DFT results

At the DFT (r2SCAN) level, Fe(Ge) in stannite Cu2HgGeS4 in No. 121 (substituted fraction x = 1/4) shows a net spin moment of the cell of 4.001 μB and a largest spin moment on one atom of 3.497 μB. At the DFT-PBEsol level, neutral v(Cs) (next to 2 Br and 4 Cl) in tetragonal ordered CsCl0.75Br0.25 in No. 139 (32-atom host supercell) shows a net spin moment of the cell of 1 μB and a largest spin moment on one atom of 0.181 μB. At the TASK level, a neutral B interstitial in TiRuO3 in R-3 (40-atom cell) shows a net spin moment of the cell of 1 μB and a largest spin moment on one atom of 0.611 μB. At the TM level, Ce(La) in orthorhombic Mg2LaNbN4 in No. 31 (substituted fraction x = 1/4) shows a net spin moment of the cell of 0.926 μB and a largest spin moment on one atom of 0.859 μB. According to DFT (r2SCAN), Be(S) (site 3 of 3) in monoclinic titanium trisulfide (TiS3) in No. 11 (substituted fraction x = 1/24) (remark: doubtful: the moment doesn't fit the electron count, so bands are partly filled on this k-mesh) has a net spin moment of the cell of 0.818 μB and a largest spin moment on one atom of 0.293 μB. At the r2SCAN+rVV10 level, P substituting for S (site 1 of 2) in Cu2Al2S3Te in C2 (1 in 12) (remark: doubtful) shows a net spin moment of the cell of 0.323 μB and a largest spin moment on one atom of 0.066 μB. At the DFT (r2SCAN) level, neutral v(As) (site 3 of 3) in triclinic Ga7P2As3Sb2 in No. 1 (28-atom host supercell) (remark: doubtful) shows a net spin moment of the cell of 0.333 μB and a largest spin moment on one atom of 0.085 μB. According to r2SCAN+D4, neutral Ga(As) in monoclinic Ga4P2AsSb in No. 6 (32-atom host supercell) (remark: doubtful) has a net spin moment of the cell of 0.167 μB and a largest spin moment on one atom of 0.021 μB. At the r2SCAN+rVV10 level, Pb(In) in orthorhombic ordered In0.5Ga0.5Se in No. 51 (substituted fraction x = 1/8) (remark: doubtful) shows a net spin moment of the cell of 0.111 μB and a largest spin moment on one atom of 0.014 μB. At the r2SCAN+D3(BJ) level, Ti(Cu) in chalcopyrite copper aluminum diselenide (substituted fraction x = 1/10) (remark: doubtful: the moment doesn't fit the electron count, so bands are partly filled on this k-mesh) shows a net spin moment of the cell of 2.69 μB and a largest spin moment on one atom of 1.726 μB. According to SOGGA11, neutral v(O) (site 2 of 3) in orthorhombic barium uranate (BaUO4) in No. 57 (24-atom host supercell) has a net spin moment of the cell of 2.001 μB and a largest spin moment on one atom of 0.617 μB. According to DFT-PBEsol, Ta(Pd) in L12 FePd3 (substituted fraction x = 1/24) (remark: doubtful) has a net spin moment of the cell of 30.92 μB. At the SOGGA level, Ag(Fe) (next to 8 Fe) in tetragonal Fe9PtNi2 in No. 123 (substituted fraction x = 1/18) (remark: doubtful: the cells may differ in a second way, such as a distortion that only some of them made, so their differences needn't come from the stated change) shows a net spin moment of the cell of 45.89 μB. At the DFT-PBEsol level, neutral Cr(Tl) in rhombohedral TlCrF6 in No. 148 (32-atom host supercell) shows a net spin moment of the cell of 15 μB and a largest spin moment on one atom of 2.731 μB. At the hybrid DFT (HSE06) level, neutral v(Cd) in cubic cadmium peroxide in No. 205 (24-atom host supercell) (remark: doubtful) shows a net spin moment of the cell of 0.250 μB and a largest spin moment on one atom of 0.050 μB. According to r2SCAN+D3(BJ)-ATM, neutral Zr(Lu) (site 1 of 2) in triclinic Lu4Zr3O12 in No. 2 (38-atom host supercell) has a net spin moment of the cell of 1 μB and a largest spin moment on one atom of 0.263 μB. According to DFT (r2SCAN), a neutral N interstitial in ceria (CeO2) in Fm-3m (24-atom cell) has a net spin moment of the cell of 1 μB and a largest spin moment on one atom of 0.220 μB. According to DFT (r2SCAN), C(O) (site 2 of 3) in monoclinic indium germanate (7.14% C doping) has a net spin moment of the cell of 2 μB and a largest spin moment on one atom of 1.030 μB. At the DFT (r2SCAN) level, Co(Pd) (12-fold site) in tetragonal Pd5HgAs in No. 123 (substituted fraction x = 1/20) shows a net spin moment of the cell of 2.017 μB and a largest spin moment on one atom of 2.071 μB. According to DFT (r2SCAN), neutral Ti(i) in monoclinic MgHfTi2O7 in No. 5 (33-atom host supercell) (remark: doubtful: the cell isn't fully relaxed) has a net spin moment of the cell of 4 μB and a largest spin moment on one atom of 1.093 μB. According to SOGGA, neutral Ge(Sr) in tetragonal Sr2MnGe2O7 in No. 113 (48-atom host supercell) has a net spin moment of the cell of 20 μB and a largest spin moment on one atom of 4.377 μB. At the DFT (r2SCAN) level, Tl substituting for Cd in CdIn2O4 in I41/amd (1 in 4) (remark: doubtful) shows a net spin moment of the cell of 0.111 μB and a largest spin moment on one atom of 0.019 μB. According to DFT (r2SCAN), Al substituting for Li in ferroelectric LiTaO3 in R3c (1 in 8) (remark: doubtful: the moment doesn't fit the electron count, so bands are partly filled on this k-mesh) has a net spin moment of the cell of 0.738 μB and a largest spin moment on one atom of 0.082 μB. According to MGGAC, Au(Pd) in a sheet of PdGeS3 (substituted fraction x = 1/4) (remark: doubtful) has a net spin moment of the cell of 0.500 μB and a largest spin moment on one atom of 0.185 μB.